First-principles data

According to r²SCAN, CsGa2AsS2 (P-4m2) has an E_f of -0.90 eV per atom.

According to rev-vdW-DF2, I2Rb (P-1) has an E_f of -0.99 eV per atom.